Q: What does HSE06 + SOC give for electron transport in C6 Fe1 N6 Sn2 [P-3, No. 147]?
A: The Seebeck coefficient (1e+18 cm⁻³ doping, 300 K) is -681 uV/K, the Seebeck coefficient (1e+19 cm⁻³ doping, 300 K) is -482 uV/K, the Seebeck coefficient (1e+20 cm⁻³ doping, 300 K) is -286 uV/K and the Seebeck coefficient (1e+21 cm⁻³ doping, 300 K) is -106 uV/K.

Q: What does r2SCAN + SOC give for electron transport in O3 Pb1 Zr1 [Cm, No. 8]?
A: The Seebeck coefficient (1e+18 cm⁻³ doping, 300 K) is -389 uV/K, the Seebeck coefficient (1e+19 cm⁻³ doping, 300 K) is -198 uV/K and the Seebeck coefficient (1e+20 cm⁻³ doping, 300 K) is -60 uV/K.